MnVO4 (space group Pc)
functional: r2SCAN+U
electron density-of-states effective mass: 1.4 m0
effective conduction band density of states (300 K): 4.4e+19 per cm³
energy offset of the next same-spin conduction band: 0.46 eV
energy distance to the bottom of the conduction band of opposite spin: 0.75 eV
hole eff. mass: 4.6 m0
valence band DOS mass: 5.8 m0

Mn2Pt6Zn (space group P42/mnm)
functional: DFT (r2SCAN)
abs(m_spin) on Mn (SOC): 3.97 Bohr magnetons

TiNb2Pd (space group F-43m, No. 216)
functional: DFT (r2SCAN)
ratio of absorption cross-section to particle volume for a small sphere suspended in water at wavelengths of 400 to 700 nm: 8.9 μm²/μm³
ratio of absorption cross-section to particle volume for a small sphere suspended in water at wavelengths of 700 to 1350 nm: 2.4 μm²/μm³

Er3Ni6Al2 (space group Im-3m)
functional: DFT (r2SCAN)
average QTAIM atomic volume of Er: 17.3 Å^3
average QTAIM atomic volume of Ni: 16.2 Å^3
average QTAIM atomic volume of Al: 10.7 Å^3

CaLaNi2 (space group Amm2, No. 38)
functional: DFT (r2SCAN)
single-crystal elastic constant C11: 76.4 GPa
single-crystal elastic constant C12: 38.2 GPa
single-crystal elastic constant C13: 35.1 GPa
single-crystal elastic constant C22: 71.5 GPa
single-crystal elastic constant C23: 32.9 GPa
single-crystal elastic constant C33: 51.9 GPa

Rb2RhCl4F2 (space group C2/m, No. 12)
functional: hybrid DFT (HSE06)
computed minimum direct energy gap: 1.84 eV

La2PdGa2 (space group C2/m)
functional: DFT (r2SCAN)
partial DOS of La 5d states at E_F per eV and La atom: 0.66
partial DOS of La 4f states at E_F per eV and La atom: 0.092
partial DOS of Pd 4d states at E_F per eV and Pd atom: 0.19
partial DOS of Ga 4s states at E_F per eV and Ga atom: 0.025
partial DOS of Ga 4p states at E_F per eV and Ga atom: 0.63

Ba3In2Sn7 (space group R-3m, No. 166)
functional: DFT (r2SCAN)
R(450 nm): 64 %
R(550 nm): 66 %
R(633 nm): 70 %
R(650 nm): 71 %

Ca5Ge3F (space group I4/mcm, No. 140)
functional: hybrid DFT (HSE06)
computed electronic band gap: 0.00 eV

LaRh3Sn2 (space group P6/mmm, No. 191)
functional: DFT (r2SCAN)
unscreened intraband plasma energy: 4.27 eV
lowest bare plasma energy over all polarisations: 2.37 eV
first (lowest) plasmon energy: 13.75 eV
plasmonic FOM (−Re ε/Im ε) at 633 nm: 0.50
solar absorptance of an opaque sample: 41 %
daylight transmission at 10 nm thickness: 35 %

Sc3Ag2In (space group P4/mmm, No. 123)
functional: DFT (r2SCAN)
imaginary part of the interband dielectric function at 0.5 eV: 47
imaginary part of the interband dielectric function at 0.75 eV: 17
imaginary part of the interband dielectric function at 1 eV: 20
imaginary part of the interband dielectric function at 1.25 eV: 20
imaginary part of the interband dielectric function at 1.5 eV: 17
imaginary part of the interband dielectric function at 2 eV: 13

monoclinic barium iridium trioxide (space group C2/m, No. 12)
functional: DFT (r2SCAN)
DOS at E_F: 0.31 per eV per atom

Na2ZnRh2O6 (space group C2/m)
functional: DFT (r2SCAN)
spontaneous magnetization: 0.18 T

L12 YbIn3
functional: DFT (r2SCAN)
partial DOS of Yb 5d states at E_F per eV and Yb atom: 0.41
partial DOS of Yb 4f states at E_F per eV and Yb atom: 0.44
partial DOS of In 5s states at E_F per eV and In atom: 0.038
partial DOS of In 5p states at E_F per eV and In atom: 0.20

YWN3 (space group Pmc21, No. 26)
functional: DFT (r2SCAN)
electron density-of-states effective mass: 1.5 m0
effective conduction band density of states (300 K): 4.4e+19 per cm³
energy difference between the first and second conduction bands: 0.38 eV
hole eff. mass: 1.2 m0
valence band DOS mass: 1.3 m0
N_v at 300 K: 3.7e+19 per cm³

SrMg3(P2O7)2 (space group P21/c, No. 14)
functional: hybrid DFT (HSE06)
computed minimum direct energy gap: 7.31 eV
computed band gap with SOC: 7.31 eV

Mn2RhSe4 (space group Cm)
functional: DFT (r2SCAN)
magnetization M: 0.00 μB/atom

Ca2PdCu3As4 (space group P-4m2, No. 115)
functional: DFT (r2SCAN)
imaginary part of the interband dielectric function at 3 eV: 11
imaginary part of the interband dielectric function at 5 eV: 7.3

K7PbBi2B15O30 (space group R32)
functional: r2SCAN with spin–orbit coupling
valence-band spin splitting Δ_v: 0.00 meV
spin-orbit-induced spin splitting in the conduction band: 3 meV

Na2Pb(OH)6 (space group R-3)
functional: r2SCAN+rVV10
volume: 9.6 Å³ per atom

CaTa4S8 (space group P63/mmc, No. 194)
functional: DFT (r2SCAN)
mean Bader effective charge Q_B of Ca: 1.55 e
mean Bader effective charge Q_B of Ta: 1.75 e
mean Bader effective charge Q_B of S: -1.07 e

Ba2RuIrGe2 (space group P-4m2)
functional: r2SCAN+rVV10
reflection dip wavelength λ_dip: 580 nm
R at the reflectance dip: 34 %

ErRuSi (space group Pnma, No. 62)
functional: DFT (r2SCAN)
average QTAIM atomic volume of Er: 15.0 Å^3
average QTAIM atomic volume of Ru: 20.8 Å^3
average QTAIM atomic volume of Si: 16.4 Å^3

TlNi(SO4)2 (space group C2/m, No. 12)
functional: r2SCAN+U
ΔH_f: -1.38 eV per atom

Na3CuH4 (space group Pmn21, No. 31)
functional: DFT (r2SCAN)
energy separation between the two highest valence bands: 0.17 eV

ScCoPtIn (space group F-43m, No. 216)
functional: DFT (r2SCAN)
intraband plasma frequency: 4.12 eV
root-mean-square Fermi velocity: 6.34 ×10⁵ m/s
λ × ρ_0: 18.7 ×10⁻¹⁶ Ω m²

YNi3Si2 (space group P6/mmm)
functional: DFT (r2SCAN)
ΔH_f: -0.72 eV per atom

SrPdCuSbAs (space group P4/nmm, No. 129)
functional: DFT (r2SCAN)
R(450 nm): 30 %
R(550 nm): 28 %
R(633 nm): 49 %
R(650 nm): 53 %

ScUTe3 (space group Cmcm, No. 63)
functional: r2SCAN+rVV10
N(E_F) with SOC: 0.16 per eV per atom

Na3LiCoTeO6 (space group C2, No. 5)
functional: hybrid DFT (HSE06)
computed electronic band gap: 3.43 eV

LiCdGaF6 (space group P-31c, No. 163)
functional: DFT (r2SCAN)
K/G: 2.36
v_l: 5.13 km/s
v_t: 2.67 km/s
average sound velocity: 2.99 km/s
Debye temperature θ_D: 391 K
minimum lattice contribution to the thermal conductivity: 1.1 W/mK

TaNiGe (space group Pnma)
functional: DFT (r2SCAN)
imaginary part of the interband dielectric function at 3 eV: 16
imaginary part of the interband dielectric function at 5 eV: 11